amorphous Al2O3 with 7.2 OH per nm², F atom (bonded to Al of the surface; accepting an H bond from O; one of 2 alike) of reacted ClF3 (split into ClFO (with O from the slab, with no bond to the surface) and 2 × F (on Al)), coverage 0.90 per nm² / HSE06 ΔSCF on r2SCAN+rVV10 geometries (remark: not checked against measurements; one small patch, and a learned potential made the glass; the surface is metastable, as it has a lower form; other products may be lower) / F 1s BE shift from the 3-atom average of F bonded to Cl in gas-phase ClF$_{3}$ -4.27 eV
clean AlN(10$\bar{1}$0), F atom (bonded to Al of the surface; the higher in binding energy of 2 such) of reacted MoF6 (split into F4Mo (on Al and N) and 2 × F (on Al)), areal coverage of 1.08 per square nanometer / PBEsol ΔSCF on r2SCAN+rVV10 geometries (remark: not checked against measurements; other products may be lower) / F 1s binding energy shift relative to F bonded to Mo in gas-phase MoF$_{6}$ -3.86 eV
clean (101) face of TiO$_{2}$ in the anatase structure, F atom (in C4F6; bonded to C; F-C 1.30 Å) of reacted hexafluorobutadiene (rearranged), areal coverage of 0.86 per square nanometer / HSE06 ΔSCF on r2SCAN+rVV10 geometries (remark: not checked against measurements; other products may be lower) / core-level F 1s binding-energy shift relative to F bonded to C in gaseous C$_{4}$F$_{6}$, F-C 1.35 Å 0.69 eV
OH-terminated m-HfO$_{2}$(001) (7.6 bridging OH nm⁻²), F atom (bonded to Si; F-Si 1.64 Å) of intact adsorbed SiF4, areal coverage of 0.95 per square nanometer / HSE06 ΔSCF on r2SCAN+rVV10 geometries (remark: not checked against measurements) / F 1s binding energy shift relative to F bonded to Si in gas-phase SiF$_{4}$ -3.91 eV
bare (111)-oriented palladium surface, F atom (in F5W; bonded to W; F-W 1.89 Å; one of 4 alike) of the adsorbed product of the step WF6 → WF5* + F*, areal coverage of 0.95 per square nanometer / PBEsol ΔSCF on r2SCAN+rVV10 geometries (remark: not checked against measurements; the product may have lower forms) / F 1s binding energy shift relative to F bonded to W in gas-phase WF$_{6}$ (work function of the adsorbate-free surface added) -4.26 eV
alpha-SnO (space group P4/nmm), F on O's site next to a vacancy of O, charge +1, atom: F with 4 Sn at 2.30 to 2.44 Å and 3 O at 2.57 to 2.62 Å, part of the defect / PBEsol ΔSCF on r2SCAN geometries (remark: such values missed their lab check, which had only other elements) / F 1s core-level shift with respect to F_O in the +1 charge state -0.10 eV
Si$_{0.5}$Ge$_{0.5}$(100) with all dimers as OH–Si–Ge–H, alternating in orientation along the row, F atom (bonded to Si of the surface) of reacted XeF2 (split into Xe (with no bond to the surface), F (on Ge) and F (on Si)), areal coverage of 0.82 per square nanometer / r2SCAN ΔSCF on r2SCAN+rVV10 geometries (remark: not checked against measurements; one random arrangement of the alloy; other products may be lower) / F 1s binding energy shift relative to F bonded to Xe in gas-phase XeF$_{2}$ -1.07 eV / initial-state component of the F 1s binding energy shift with respect to F bound to Xe in gaseous XeF$_{2}$ 0.13 eV / F 1s core-level shift minus its initial-state part, relative to F bonded to Xe in gas-phase XeF$_{2}$ -1.20 eV
clean m-ZrO$_{2}$($\bar{1}$11), F atom (bonded to Xe) of intact adsorbed XeF2, areal coverage of 0.75 per square nanometer / r2SCAN ΔSCF on r2SCAN+rVV10 geometries (remark: not checked against measurements; at best metastable, as a reacted form is lower; less sure, as electrons probably drifted into a level that the hole pulls down) / F 1s binding energy shift relative to F bonded to Xe in gas-phase XeF$_{2}$ -1.00 eV / F 1s core-level shift minus its initial-state part, relative to F bonded to Xe in gas-phase XeF$_{2}$ -2.00 eV